DFT results

DFT (r2SCAN) predicts that a (210)-oriented surface of TaTc in No. 221 has a work function Φ of 4.06 eV.